Computed values

Within DFT-r2SCAN, rhombohedral ordered Zr0.5Ti0.5N (No. 166) is found to have a cell volume per atom of 10.8 Å³ per atom.

Within B1WC, Cu2ZnSnS4 (I-4) (-4.5% uniaxial strain along [001]) is found to have a calculated direct band gap of 1.162 eV.